* hexagonal La2O3 (P-3m1), silicon substituting for lanthanum neighboring yttrium substituting for lanthanum, charge 0, spin 1/2, about Cs symmetry, nucleus: La with 7 O at 2.37 to 2.83 Å, 5.2 Å from the atom with the most spin: HSE06 (remark: this charge is never the stable one; the isotropic part lacks core polarization) principal ¹³⁹La hyperfine coupling of smallest magnitude -1.47 MHz, principal ¹³⁹La hyperfine coupling of second-largest magnitude -10.5 MHz, eigenvalue of the ¹³⁹La hyperfine interaction tensor with the largest absolute value -12.0 MHz